DFT results

## MoSi2 [I4/mmm], Os migration by the interstitial mechanism
RPBE on r2SCAN geometries results
remark: not checked against measurements
migration barrier within the (001) plane: 2.12 eV
migration barrier in all three dimensions: 2.53 eV

## N3 Ta4 [No. 139], Si interstitial migration, vacancy-ordered rock-salt structure
RPBE on r2SCAN geometries results
remark: not checked against measurements; a lower path may be missing
migration barrier within the (001) plane: 4.17 eV
upper bound on the 3D migration barrier: 5.42 eV
transition-state solution energy of Si, highest saddle, vs. elemental bulk Si: 7.80 eV

## zirconium monocarbide [No. 225], vacancy-mediated Sn diffusion, on C's site, paired with a vacancy of C
r²SCAN results
remark: not checked against measurements; activation energies built on it missed their lab check
migration barrier in all three dimensions: 3.19 eV
maximum saddle-point energy of the dopant-moving jumps, with the lowest dopant–vacancy pair as zero: 2.32 eV

## tantalum metal [No. 229], vacancy-mediated La diffusion, on Ta's site, paired with a vacancy of Ta
PBEsol on r2SCAN geometries results
remark: not checked against measurements
migration barrier in all three dimensions: 1.52 eV
maximum saddle-point energy of the dopant-moving jumps, with the lowest dopant–vacancy pair as zero: 1.52 eV
solute–vacancy binding energy (positive = attractive): 1.40 eV

## diffusion of the interstitial H in bulk CoSi2
r2SCAN+rVV10 results
remark: the same calculation in r2SCAN missed its lab check
barrier to migration: 0.22 eV

## niobium disilicide [No. 180], vacancy-mediated Sn diffusion, on Si's site, paired with a vacancy of Si
RPBE on r2SCAN geometries results
remark: not checked against measurements; activation energies built on it missed their lab check
migration energy along [1-10]: 0.95 eV
upper bound on the 3D migration barrier: 1.00 eV
maximum saddle-point energy of the dopant-moving jumps, with the lowest dopant–vacancy pair as zero: 0.68 eV

## molybdenum hemicarbide [No. 60], vacancy-mediated Bi diffusion, on Mo's site, paired with a vacancy of Mo, axes a < c < b
r²SCAN results
remark: not checked against measurements; activation energies built on it missed their lab check
migration energy along [001]: 4.79 eV
upper bound on the 3D migration barrier: 4.97 eV
maximum saddle-point energy of the dopant-moving jumps, with the lowest dopant–vacancy pair as zero: 4.40 eV

## HfN [Fm-3m], Cd migration by the vacancy mechanism, on Hf's site, paired with a vacancy of Hf
RPBE on r2SCAN geometries results
remark: not checked against measurements; activation energies built on it missed their lab check
migration barrier in all three dimensions: 4.00 eV
maximum saddle-point energy of the dopant-moving jumps, with the lowest dopant–vacancy pair as zero: 1.04 eV

## rhodium aluminide [No. 221], vacancy-mediated Sb diffusion, starting from Sb on Rh's site and a vacancy of Rh, whose lowest pair has Sb moved to Al's site
r²SCAN results
remark: not checked against measurements; an upper bound; activation energies built on it missed their lab check
migration barrier in all three dimensions: 3.53 eV
maximum saddle-point energy of the dopant-moving jumps, with the lowest dopant–vacancy pair as zero: 0.86 eV

## Si2N2O [Cmc21], C migration by the vacancy mechanism, path: the lowest for long-range travel along one line, on N's site, paired with a vacancy of N, charge 0
GGA-PBEsol results
remark: not checked against measurements
activation barrier for hopping: 4.83 eV

## calcium difluoride [No. 225], Ga interstitial migration, path: the lowest for long-range travel, charge +1
HSE06 results
remark: not checked against measurements
activation barrier for hopping: 1.60 eV

## diffusion of the pair of substitutional Sn and a vacancy on Al sites along the (112)[1-10] symmetric tilt grain boundary in θ-CuAl2
r²SCAN results
remark: not checked against measurements; a lower path may exist
migration energy along [1-10]: 1.53 eV
migration energy along [11-1]: 1.53 eV
lowest-direction migration energy relative to bulk: 0.73 eV
migration barrier in the easiest direction minus the bulk's, plus the segregation energy: -0.43 eV

## in-plane migration of the substitutional Cr plus Ni-site vacancy pair along the Σ3 (111)[1-10] symmetric tilt boundary of NiAl with the CsCl structure
GGA-PBEsol results
remark: not checked against measurements; a path might leave an antisite behind; a lower path may exist
migration energy along [1-10]: 2.61 eV
migration energy along [11-2]: 2.61 eV
lowest-direction migration energy relative to bulk: -0.13 eV
migration barrier in the easiest direction minus the bulk's, plus the segregation energy: -0.63 eV

## titanium diboride [No. 191], vacancy-mediated Sn diffusion, on Ti's site, paired with a vacancy of Ti
r²SCAN results
remark: not checked against measurements; an upper bound; activation energies built on it missed their lab check
migration barrier within the (001) plane: 5.77 eV
upper bound on the 3D migration barrier: 8.96 eV
maximum saddle-point energy of the dopant-moving jumps, with the lowest dopant–vacancy pair as zero: 1.15 eV

## diffusion of the pair of substitutional S and a vacancy on Ru sites in bulk CsCl-type RuAl
r²SCAN results
remark: not checked against measurements; the defect's lowest form includes an antisite, and might come apart; a path might leave an antisite behind
barrier to migration: 2.17 eV

## W [Pm-3n], Pd migration by the interstitial mechanism
RPBE on r2SCAN geometries results
remark: not checked against measurements; activation energies built on it missed their lab check
migration barrier in all three dimensions: 0.43 eV

## α-quartz GeO2 [P3121], Zr migration by the interstitial mechanism, path: the lowest for long-range travel along one line, charge +4
HSE06 results
remark: not checked against measurements
activation barrier for hopping: 0.85 eV

## zirconium boride [No. 191], Si interstitial migration
PBEsol on r2SCAN geometries results
remark: not checked against measurements; a lower path may be missing
migration barrier within the (001) plane: 4.29 eV

## tungsten semicarbide [No. 162], vacancy-mediated Y diffusion, on W's site, paired with a vacancy of W
PBEsol on r2SCAN geometries results
remark: not checked against measurements; activation energies built on it missed their lab check
migration energy along [001]: 3.40 eV
upper bound on the 3D migration barrier: 3.47 eV
maximum saddle-point energy of the dopant-moving jumps, with the lowest dopant–vacancy pair as zero: 1.76 eV

## C1 N1 Ti2 [No. 141], migration of the In_Ti–V_Ti pair, an ordered alloy
RPBE on r2SCAN geometries results
remark: not checked against measurements; activation energies built on it missed their lab check
migration barrier in all three dimensions: 3.95 eV
maximum saddle-point energy of the dopant-moving jumps, with the lowest dopant–vacancy pair as zero: 1.80 eV

## gold [No. 225], vacancy-mediated Cr diffusion, on Au's site, paired with a vacancy of Au
RPBE on r2SCAN geometries results
remark: not checked against measurements
migration barrier in all three dimensions: 0.81 eV
maximum saddle-point energy of the dopant-moving jumps, with the lowest dopant–vacancy pair as zero: 0.81 eV
solute–vacancy binding energy (positive = attractive): 0.01 eV

## trinickel silicide [No. 221], vacancy-mediated Cr diffusion, on Ni's site, paired with a vacancy of Ni
RPBE on r2SCAN geometries results
remark: not checked against measurements; an upper bound; activation energies built on it missed their lab check
migration barrier in all three dimensions: 0.84 eV
maximum saddle-point energy of the dopant-moving jumps, with the lowest dopant–vacancy pair as zero: 0.67 eV

## diffusion of the interstitial N along the coincidence interface of tetragonal MoSi2(110) with N-terminated TiN(111), matched at 4:9 surface cells, rotated by 0.1°, TiN strained by 0.9% and 0.6%
GGA-PBEsol results
remark: the same calculation in r2SCAN missed its lab check; an idealized interface
migration energy along [-111]: 1.39 eV
E_a for in-plane migration perpendicular to [-111]: 1.39 eV
lowest-direction migration energy relative to bulk: 0.45 eV
migration barrier in the easiest direction minus the bulk's, plus the segregation energy: -2.42 eV

## hafnium metal [No. 194], Rh interstitial migration
PBEsol on r2SCAN geometries results
remark: not checked against measurements; activation energies built on it missed their lab check
migration energy along [010]: 0.14 eV
migration barrier within the (001) plane: 0.16 eV
migration barrier in all three dimensions: 0.15 eV